Computed values

| Crystal | Symmetry | Theory | Result |
|---|---|---|---|
| C21H15BrO | Cc | r²SCAN+rVV10 | average Bader volume of C 10.7 Å3; average Bader volume of H 6.2 Å3; average Bader volume of O 19.1 Å3; average Bader volume of Br 38.9 Å3 |
| Li6IrO6 | R-3 | DFT-r2SCAN | average Bader volume of Li 3.1 Å3; average Bader volume of Ir 10.5 Å3; average Bader volume of O 15.2 Å3 |
| cubic ZrFe$_4$Ir | F-43m | DFT-r2SCAN | average Bader volume of Zr 12.7 Å3; average Bader volume of Fe 12.0 Å3; average Bader volume of Ir 21.3 Å3 |
| tetragonal RaMg$_2$OsH$_8$ | P4$_2$/mmc | DFT-r2SCAN | average Bader volume of Ra 28.6 Å3; average Bader volume of Mg 6.0 Å3; average Bader volume of Os 20.5 Å3; average Bader volume of H 9.6 Å3 |
| orthorhombic CaRuGa$_2$ | Pnma | DFT-r2SCAN | average Bader volume of Ca 13.8 Å3; average Bader volume of Ru 23.0 Å3; average Bader volume of Ga 19.2 Å3 |
| tetragonal GeS$_2$ | P4$_2$/nmc | r²SCAN+rVV10 | average Bader volume of Ge 12.8 Å3; average Bader volume of S 26.8 Å3 |
| monoclinic Ba$_5$Ag$_5$Zn$_2$ | C2/m | DFT-r2SCAN | average Bader volume of Ba 31.4 Å3; average Bader volume of Ag 36.8 Å3; average Bader volume of Zn 25.1 Å3 |
| orthorhombic TiFe$_2$Co$_3$ | Cmmm | DFT-r2SCAN | average Bader volume of Ti 9.3 Å3; average Bader volume of Fe 11.5 Å3; average Bader volume of Co 13.4 Å3 |
| C13H12O4 | P21 | r²SCAN+rVV10 | average Bader volume of C 9.5 Å3; average Bader volume of H 6.0 Å3; average Bader volume of O 15.0 Å3 |
| orthorhombic La$_2$BiAsO$_6$ | Cmc2$_1$ | DFT-r2SCAN | average Bader volume of La 19.5 Å3; average Bader volume of Bi 20.3 Å3; average Bader volume of As 16.8 Å3; average Bader volume of O 15.4 Å3 |
| LaZrO2N | Pnma | DFT-r2SCAN | average Bader volume of La 18.7 Å3; average Bader volume of Zr 10.2 Å3; average Bader volume of O 13.2 Å3; average Bader volume of N 15.2 Å3 |
| orthorhombic Cu$_5$Al | Cmmm | DFT-r2SCAN | average Bader volume of Cu 12.8 Å3; average Bader volume of Al 7.0 Å3 |
| Ce3I3Ir | I4132 | r²SCAN+rVV10 | average Bader volume of Ce 23.1 Å3; average Bader volume of Ir 35.3 Å3; average Bader volume of I 44.8 Å3 |
| orthorhombic YCoAg | Cmcm | DFT-r2SCAN | average Bader volume of Y 15.7 Å3; average Bader volume of Co 18.7 Å3; average Bader volume of Ag 24.6 Å3 |
| tetragonal Ce$_5$Si$_3$ | I4/mcm | DFT-r2SCAN | average Bader volume of Ce 23.9 Å3; average Bader volume of Si 26.8 Å3 |
| trigonal RbCoPuCl$_6$ | P312 | r²SCAN+U | average Bader volume of Rb 29.2 Å3; average Bader volume of Co 10.8 Å3; average Bader volume of Pu 20.7 Å3; average Bader volume of Cl 33.3 Å3 |
| monoclinic Cu$_2$AlSe$_2$S | Cc | DFT-r2SCAN | average Bader volume of Cu 14.2 Å3; average Bader volume of Al 6.0 Å3; average Bader volume of Se 29.1 Å3; average Bader volume of S 27.9 Å3 |
| MnRh2As | Immm | DFT-r2SCAN | average Bader volume of Mn 10.2 Å3; average Bader volume of Rh 15.8 Å3; average Bader volume of As 14.7 Å3 |
| triclinic C$_8$H$_{15}$N$_3$O$_2$S | P-1 | r²SCAN+rVV10 | average Bader volume of C 8.2 Å3; average Bader volume of H 5.4 Å3; average Bader volume of O 16.2 Å3; average Bader volume of N 12.8 Å3; average Bader volume of S 30.6 Å3 |
| hexagonal Zr$_3$Ir$_2$PdAl$_3$ | P-62m | DFT-r2SCAN | average Bader volume of Zr 13.6 Å3; average Bader volume of Ir 29.3 Å3; average Bader volume of Pd 28.8 Å3; average Bader volume of Al 9.4 Å3 |
| tetragonal TaNiGe | P4/nmm | DFT-r2SCAN | average Bader volume of Ta 15.3 Å3; average Bader volume of Ni 11.4 Å3; average Bader volume of Ge 15.6 Å3 |
| tetragonal double perovskite Sr2CdWO6 | - | DFT-r2SCAN | average Bader volume of Sr 16.7 Å3; average Bader volume of Cd 13.3 Å3; average Bader volume of W 8.4 Å3; average Bader volume of O 13.5 Å3 |
| Sc6Ag5Zn | Immm | DFT-r2SCAN | average Bader volume of Sc 12.2 Å3; average Bader volume of Ag 27.7 Å3; average Bader volume of Zn 24.8 Å3 |
| monoclinic Au$_2$SeS | Cm | r²SCAN+rVV10 | average Bader volume of Au 23.1 Å3; average Bader volume of Se 22.9 Å3; average Bader volume of S 20.9 Å3 |
| rhombohedral MgScAlO$_4$ | R3m | DFT-r2SCAN | average Bader volume of Mg 4.8 Å3; average Bader volume of Sc 8.4 Å3; average Bader volume of Al 3.5 Å3; average Bader volume of O 14.7 Å3 |
| Rb4MnBr6 | R-3c | r²SCAN+U+rVV10 | average Bader volume of Rb 28.3 Å3; average Bader volume of Mn 12.6 Å3; average Bader volume of Br 40.9 Å3 |
| MgPd2Zn3 | C2/m | DFT-r2SCAN | average Bader volume of Mg 5.5 Å3; average Bader volume of Pd 20.9 Å3; average Bader volume of Zn 13.5 Å3 |
| monoclinic Y$_2$Sc | Cm | DFT-r2SCAN | average Bader volume of Y 30.4 Å3; average Bader volume of Sc 29.1 Å3 |
| hexagonal Sc$_4$MgC$_2$Se | P-6m2 | DFT-r2SCAN | average Bader volume of Sc 11.6 Å3; average Bader volume of Mg 34.9 Å3; average Bader volume of C 19.1 Å3; average Bader volume of Se 25.4 Å3 |
| tetragonal Mo$_2$Ga$_5$ | P4/mbm | DFT-r2SCAN | average Bader volume of Mo 16.0 Å3; average Bader volume of Ga 15.8 Å3 |
| rhombohedral ScNbNi$_2$Sn$_2$ | R3m | DFT-r2SCAN | average Bader volume of Sc 11.3 Å3; average Bader volume of Nb 16.0 Å3; average Bader volume of Ni 17.0 Å3; average Bader volume of Sn 24.1 Å3 |
| monoclinic Cs$_3$Rb$_2$NpO$_6$ | C2/m | DFT-r2SCAN | average Bader volume of Cs 34.0 Å3; average Bader volume of Rb 25.6 Å3; average Bader volume of Np 13.4 Å3; average Bader volume of O 16.5 Å3 |